According to HSE06 on r2SCAN+rVV10 geometries, zinc blende Al0.75Sc0.25N with Zr on 6.25% of the cation sites and compensating vacancies on 2.08% of the cation sites (stress-free, one quasi-random Al32Sc12Zr3N48 cell) (remark: not checked against measurements) has an energy relative to the wurtzite phase of 141.0 meV per formula unit.

According to LDA, rock salt-type Al$_{0.67}$Sc$_{0.33}$N:In (8.33% of cations) (no applied stress, one SQS realization with cell contents Al$_{28}$Sc$_{16}$In$_4$N$_{48}$) (remark: the same calculation in r2SCAN+rVV10 missed its lab check) has an energy relative to the wurtzite phase of 61.9 meV per formula unit.

At the HSE06 on r2SCAN+rVV10 geometries level, calcium and zirconium co-doped AlN, hexagonal BN-like polymorph with planarity enforced, 12.5% and 12.5% of cation sites respectively (no applied stress, one SQS realization with cell contents Al$_{36}$Ca$_6$Zr$_6$N$_{48}$) (remark: not checked against measurements) shows an energy relative to the wurtzite phase of 165.7 meV per formula unit.

At the GGA-PBEsol level, layered hexagonal (held flat) ZnO with uncompensated vacancies on 6.25% of the O sites (σ = 0, Zn$_{48}$O$_{45}$ supercell) (remark: not checked against measurements) shows an energy relative to the wurtzite phase of 131.6 meV per formula unit.

According to GGA-PBEsol, B3-type AlN with cation-site occupancies of 4.17% Ca and 4.17% Ti (no applied stress, one SQS realization with cell contents Al$_{44}$Ca$_2$Ti$_2$N$_{48}$) (remark: not checked against measurements) has an energy relative to the wurtzite phase of 63.9 meV per formula unit.

At the r²SCAN level, layered hexagonal ZnO alloyed with Cd (16.7% of the cation sublattice), flat layers imposed (no applied stress, one SQS realization with cell contents Zn$_{40}$Cd$_8$O$_{48}$) (remark: not checked against measurements) shows an energy relative to the wurtzite phase of 113.1 meV per formula unit.

According to HSE06 on r2SCAN+rVV10 geometries, layered hexagonal (held flat) Al0.75Sc0.25N with Ti on 18.8% of the cation sites and compensating vacancies on 6.25% of the cation sites (stress-free, one quasi-random Al24Sc12Ti9N48 cell) (remark: not checked against measurements) has an energy relative to the wurtzite phase of 17.7 meV per formula unit.

At the r²SCAN level, scandium-doped zinc blende GaN, 41.7 at.% on the cation sublattice (no applied stress, one SQS realization with cell contents Ga$_{28}$Sc$_{20}$N$_{48}$) (remark: not checked against measurements) shows an energy relative to the wurtzite phase of 45.2 meV per formula unit.